Calculated properties

* Al2InBSb4 in #156: MACE-MPA-0 (machine-learned potential) E_form 0.1 eV atom⁻¹
* Pt3Au6ZnHg2 in Cmm2: r2SCAN+D3(BJ) E_form 0.0 eV atom⁻¹
* hR24-WB3 in #166: vdW-DF3-opt1 E_form -0.3 eV atom⁻¹
* half-Heusler RhZrSb: PBEsol+SOC E_form -1.0 eV atom⁻¹